We ran DFT-r2SCAN on monoclinic Na2LiLuI6 (C2) and found that its magnetic moment is 0.0 μB/atom.